Calculated properties

perturbation theory for the dielectric response (r2SCAN) gives 2H-CdI2 (space group P-3m1) a clamped-ion dielectric constant ε∞ for polaron modeling of 4.85. Boltzmann equation in PET-MAD, on a structure that the potential relaxed and DFT didn't predicts that SnCuTlSe3 (space group P-31m, #162) (temperature: 300) has a directionally averaged lattice contribution to the thermal conductivity at 300 K (MLFF + BTE) of 0.62 W/mK, a lattice thermal conductivity along the most conductive direction at 300 K from the Boltzmann transport equation with a machine-learned potential of 0.75 W/mK, a Boltzmann-transport lattice thermal conductivity κl along the poorest-conducting direction at 300 K from a machine-learned force field of 0.37 W/mK, a MLIP-based Boltzmann-transport lattice thermal conductivity anisotropy (highest/lowest direction) at 300 K of 2.05, a κL,avg (300 K, isotopically pure, BTE, MLIP) of 0.63 W/mK and a mode-averaged relative phonon linewidth ⟨Γ/ω⟩ (MLFF + BTE, 300 K) of 4.9 %. DFT (r2SCAN) gives Ac2CdO4 (space group P21/c) a net magnetization of 0.00 μB per atom. DFT-PBEsol gives Pt8Ti (space group I4/mmm, #139) an ωln of 13.4 meV and a λ × mean-squared phonon energy of 70 meV². hybrid DFT (HSE06) gives ScRbO2 (space group P63/mmc, #194) a calculated Eg (direct) of 5.55 eV, a mass per unit volume of 4.61 g/cc and an E_hull (compound itself excluded from the hull) of 15 meV/atom. hybrid DFT (HSE06) gives Cu2ScLiSb2 (space group P-4m2, #115) a net magnetization of 0.00 μB per atom. r2SCAN+rVV10 gives BiCsO2 (space group C2/c, #15) an orientation-averaged dn/dp of 34.42 10⁻³ per GPa, a largest stress-optical coefficient of 40.7 per TPa, a max. AOFM for longitudinal acoustic waves of 69.09 10⁻¹⁵ s³/kg and a largest Brillouin scattering figure of merit n⁷p²/ρv of 457 10⁻⁹ m² s/kg. DFT (r2SCAN) gives ScLuSrO4 (space group Cmc21, #36) an atomic volume of 13.3 Å^3/atom. DFT (r2SCAN) gives Li5P2 (space group R-3m, #166) a formation energy from the elements of -0.68 eV/atom. DFT (r2SCAN) predicts that NbWB2 (space group Amm2) has a net magnetization of 0.00 μB per atom. DFT (r2SCAN) gives KHCl2 (space group Pnnm) a high-frequency dielectric constant ε∞ (r2SCAN) of 2.20. DFT (r2SCAN) predicts that Pb2Rh (space group Fm-3m, #225) has a net magnetization of 0.00 μB per atom. DFT (r2SCAN) gives Ni2VScP2 (space group P21/m, #11) a mass per unit volume of 5.95 g/cc, an E_coh of 5.15 eV/atom and a DOS at EF of 0.395 per eV per atom. DFT (r2SCAN) predicts that MgCu2ZnGe2 (space group P4/nmm) has an electron-phonon resistivity at 300 K of 10.0 micro-ohm cm. DFT (r2SCAN) gives selenious anhydride (space group Ama2, #40) a net magnetization of 0.00 μB per atom. r2SCAN+D4 gives zirconium(III) chloride (space group P-1, #2) a net magnetization of 0.00 μB per atom.